First-principles data

* CdB2SiO6 [R-3]: LDA+U calculated smallest valence-to-conduction band gap at the same k-point 4.417 eV
* Mg2Zn5STe6 [R3m], lattice parameters set to Cd2Zn5STe6 values: DFT (PBEsol) calculated smallest valence-to-conduction band gap at the same k-point 0.718 eV
* Mg3ZnSeTe3 [Cm], under biaxial strain of -1.5% in the (100) plane: hybrid DFT (HSE06) calculated smallest valence-to-conduction band gap at the same k-point 2.518 eV, elastic strain energy 3.421 meV atom⁻¹, mean in-plane normal stress in the tension-positive convention -1.210 GPa
* AlBiSe [P2_1/m], under uniaxial strain of +2.4% in the [010] direction, other dimensions fixed: r²SCAN+D3(BJ) calculated smallest valence-to-conduction band gap at the same k-point 1.146 eV
* CaZn2PBr3 [Pm]: SCAN+rVV10 calculated smallest valence-to-conduction band gap at the same k-point 2.227 eV
* BeZn3Te4 [P-4m2], +1.2% biaxial strain in the (100) plane: hybrid DFT (HSE06) calculated smallest valence-to-conduction band gap at the same k-point 2.461 eV
* K5LiO2Po [P4/mmm]: DD-RSH-CAM calculated smallest valence-to-conduction band gap at the same k-point 3.022 eV
* anatase (titanium dioxide), ε_[100] = +0.75%, uniaxial: DD-PBE0 calculated smallest valence-to-conduction band gap at the same k-point 3.904 eV [measured: unstrained TiO2 (anatase, I41/amd): smallest direct gap = 3.5 eV]
* bismuth oxytelluride [I4/mmm]: hybrid DFT (HSE06) calculated smallest valence-to-conduction band gap at the same k-point 1.720 eV
* Ca3Sr3As4P2 [P-62m], lattice parameters set to Ba3Sr3As4P2 values: mTASK calculated smallest valence-to-conduction band gap at the same k-point 1.578 eV
* Ba2RhNbO6 [Fm-3m]: hybrid DFT (HSE06) calculated smallest valence-to-conduction band gap at the same k-point 2.873 eV
* Ag2CdGeS4 [I-42m], under uniaxial strain of +2% in the [100] direction, other dimensions fixed: B3LYP calculated smallest valence-to-conduction band gap at the same k-point 1.863 eV [measured: unstrained Ag2CdGeS4 (orthorhombic, Pna2_1, Pna21): band gap = 2.32 eV]
* Cu2HgSnTe4 [I-42m]: hybrid DFT (HSE06) calculated smallest valence-to-conduction band gap at the same k-point 0.369 eV
* NaBeP [P4/nmm]: hybrid DFT (HSE06) calculated smallest valence-to-conduction band gap at the same k-point 2.309 eV, harmonic average of the effective mass of holes over crystal directions 0.370 m_0
* Hf3TiO8 [C2/m], -2.4% biaxial strain in the (001) plane: hybrid DFT (HSE06) calculated smallest valence-to-conduction band gap at the same k-point 4.378 eV
* Ga2Al2N3P [Cmm2]: r²SCAN0 calculated smallest valence-to-conduction band gap at the same k-point 1.784 eV